Calculated properties

β-trisilicon tetranitride in P6_3/m, B–B complex (BSi–BSi), charge -1, spin 1/2, about Cs symmetry, nucleus: B with 4 N at 1.59 to 1.71 Å, part of the defect, 1.71 Å from the atom with the most spin / r2SCAN on HSE06 geometries (remark: in a test radical the isotropic part was over 25% off the all-electron value) / ¹¹B isotropic HFCC: -20.6 MHz / ¹¹B anisotropic hyperfine constant b (A∥ = a + 2b): 1.71 MHz
a-InGaZnO4 (cooling rate 270 K/ps), Zn atom (bonded to 4 O at 1.96 to 2.10 Å), melt-quench model no. 8, without defects / LAK on r2SCAN geometries (remark: such values missed their lab check; a learned potential made the glass) / ⁶⁷Zn C_Q: -22.4 MHz